Crystal & Space group & Functional & Shear modulus μ [GPa] & Elastic modulus (E) [GPa] & experiment \\
\hline
MoTa$_8$ & I4/mmm, No. 139 & DFT (r2SCAN) & 71 & 191 & - \\
MgPb2Bi2 & Cmc21 & r2SCAN+rVV10 & 15 & 38 & - \\
MoMg$_3$N$_4$ & Pmn2$_1$, No. 31 & DFT (r2SCAN) & 60 & 155 & - \\
SnPd$_5$Y & P4/mmm, No. 123 & DFT (r2SCAN) & 47 & 127 & - \\
ScCuIn2 & I4/mmm & r2SCAN+rVV10 & 46 & 118 & - \\
YGe3 & Cmcm & DFT (r2SCAN) & 58 & 140 & - \\
Ir11Zn6B5 & Pmm2 & DFT (r2SCAN) & 94 & 250 & - \\
Ru$_2$Hf$_3$ & P4/mmm, No. 123 & DFT (r2SCAN) & 93 & 235 & - \\
In$_2$Co$_3$S$_2$ & R-3m, No. 166 & DFT (r2SCAN) & 56 & 138 & - \\
In$_4$SbSe$_3$ & I4/mmm, No. 139 & r2SCAN+rVV10 & 27 & 70 & - \\
tetragonal GaAgS$_2$ & - & r2SCAN+rVV10 & 18 & 51 & shear modulus 19 GPa, Young's modulus 52 GPa \\
CoLaN$_3$ & P2$_1$/c, No. 14 & DFT (r2SCAN) & 38 & 103 & - \\
RuTaO4 & Cmmm & DFT (r2SCAN) & 84 & 226 & - \\
RuCoCaO$_5$ & P-1, No. 2 & DFT (r2SCAN) & 56 & 146 & - \\
GaS & R3m, No. 160 & r2SCAN+D4 & 23 & 56 & - \\
VCrMgO$_4$ & Imma, No. 74 & r2SCAN+U & 73 & 192 & - \\
HgP & R-3m, No. 166 & r2SCAN+rVV10 & 16 & 41 & - \\
rock-salt LiCl & - & DFT (r2SCAN) & 24 & 58 & shear modulus 20.04 GPa (rock salt, 300 K, Hill average of measured single-crystal constants, ultrasonic pulse), Young's modulus 47.97 GPa (NaCl structure, polycrystal, 298 K, Voigt-Reuss-Hill average of single-crystal constants, from single-crystal elastic constants) \\
Hg2In2Te & R-3m & r2SCAN+rVV10 & 11 & 30 & - \\
CuGe$_{12}$Si$_{16}$P$_3$ & P1, No. 1 & DFT (r2SCAN) & 62 & 149 & - \\
Cd2ZnSe3 & Imm2 & DFT (r2SCAN) & 19 & 51 & - \\
GeAs$_4$Se$_4$ & P-3m1, No. 164 & r2SCAN+D4 & 25 & 62 & - \\
CrNa$_6$F$_{12}$ & P-1, No. 2 & DFT (r2SCAN) & 11 & 29 & - \\
Sn$_4$Cu$_4$Ca$_3$ & Immm, No. 71 & DFT (r2SCAN) & 35 & 88 & - \\